Calculated properties

According to PET-MAD-S 1.6 (machine-learned potential), F5SrY in P-1 has a ΔHf of -4.22 eV/atom.